Calculated properties

When NH₃* → NH₂* + H* on Ru(101̄5) precovered with 0.6 cymene nm⁻² (1.69 nm² cell, cymene: p-cymene) is calculated with harmonic transition-state theory on optB88-vdW//rev-vdW-DF2 (remark: the same calculation in rev-vdW-DF2 missed its lab check on clean surfaces' barriers; the barrier may be too high, as the path starts above the reactants' lowest state; the search may have missed a lower arrangement of the layer), the log10 of the forward rate constant in s⁻¹ at 200 °C is 4.8, the log10 of the forward rate constant in s⁻¹ at 300 °C is 6.2, the log10 of the forward rate constant in s⁻¹ at 400 °C is 7.2 and the log10 of the reverse reaction rate per site in s⁻¹ at unit coverages and 300 °C is -0.8.

When *CH₃CH(CH₃)OH → *CH₃C(CH₃)OH + *H on (CH₃)₃CN*-precovered Mo(110), 2.9 (CH₃)₃CN* nm⁻² (1.75 nm² surface supercell) is calculated with harmonic transition-state theory on rev-vdW-DF2 (remark: this method missed its lab check on clean surfaces' barriers; may be too fast, as any rise to the separated fragments isn't counted), the log10 of the forward rate constant in s⁻¹ at 200 °C is -0.3, the log10 of the forward rate constant in s⁻¹ at 300 °C is 1.9, the log10 of the forward rate constant in s⁻¹ at 400 °C is 3.4 and the log₁₀ of the reaction probability per gas-surface collision at 300 °C, without blocking by the layer is -11.4.